Computed values

compound	space group	system	method	remark	result
SiGe	I-4m2	-	PBE	-	density of states N(E) averaged over approximately E_F ± 0.2 eV 0.361 states/eV per atom; mean Fermi velocity ⟨v_F⟩ 13.15 10⁵ m/s
Ru₂BiLaO₆	R32, #155	at 7.5 GPa	PBE	-	density of states N(E) averaged over approximately E_F ± 0.2 eV 0.505 states/eV per atom; spin polarization near E_F -70.37 %; highest spin moment of any atom 0.775 μ_B
AuSbSSe	Amm2, #38	at 1 GPa	PBE	-	density of states N(E) averaged over approximately E_F ± 0.2 eV 0.234 states/eV per atom; mean Fermi velocity ⟨v_F⟩ 8.328 10⁵ m/s
CuAuY₂Sb₄	P4̄m2, #115	-	optB88-vdW	-	density of states N(E) averaged over approximately E_F ± 0.2 eV 0.305 states/eV per atom
TiVMnNi	P4mm	-	PBEsol	-	density of states N(E) averaged over approximately E_F ± 0.2 eV 1.256 states/eV per atom; mean Fermi velocity ⟨v_F⟩ 2.215 10⁵ m/s
WNbS₃Se	P3m1, #156	-	PBE+D3(BJ)	-	density of states N(E) averaged over approximately E_F ± 0.2 eV 0.455 states/eV per atom
MoTiN₂	P3̄m1, #164	+1.5% biaxial strain in the (0001) plane, other dimensions held	PBE	doubtful	density of states N(E) averaged over approximately E_F ± 0.2 eV 0.326 states/eV per atom
Pt₇Li	Fm3̄m, #225	-	LDA	-	density of states N(E) averaged over approximately E_F ± 0.2 eV 1.125 states/eV per atom; G_Hill 100.8 GPa; aggregate Young's modulus Y (VRH) 269.1 GPa; C11 372.8 GPa; C12 221.9 GPa; C44 122.3 GPa
CuAl2	I4/mmm	-	PBE	-	density of states N(E) averaged over approximately E_F ± 0.2 eV 0.343 states/eV per atom; mean Fermi velocity ⟨v_F⟩ 11.57 10⁵ m/s; C11 159.4 GPa; C12 79.93 GPa; C13 55.49 GPa; C33 165.8 GPa
NiPd₂IrGe₂	P4̄m2, #115	-1.6% uniaxial strain along [001]	LDA	-	density of states N(E) averaged over approximately E_F ± 0.2 eV 0.396 states/eV per atom
NbWTa	P3m1, #156	-	PBEsol	-	density of states N(E) averaged over approximately E_F ± 0.2 eV 0.987 states/eV per atom; mean Fermi velocity ⟨v_F⟩ 4.945 10⁵ m/s
AlCuAg	Imm2, #44	at 3 GPa	vdW-DF	-	density of states N(E) averaged over approximately E_F ± 0.2 eV 0.232 states/eV per atom; mean Fermi velocity ⟨v_F⟩ 11.01 10⁵ m/s
AuB₃P₃	Pm, #6	-	LDA	-	density of states N(E) averaged over approximately E_F ± 0.2 eV 0.149 states/eV per atom
SnNbS₂Se₂	-	sheet	PBEsol	-	density of states N(E) averaged over approximately E_F ± 0.2 eV 0.471 states/eV per atom
Sc₂AgAu	Fm3̄m, #225	-	PBEsol	-	density of states N(E) averaged over approximately E_F ± 0.2 eV 0.788 states/eV per atom; mean Fermi velocity ⟨v_F⟩ 4.170 10⁵ m/s
Re2S3Se	-	sheet	PBEsol	-	density of states N(E) averaged over approximately E_F ± 0.2 eV 0.241 states/eV per atom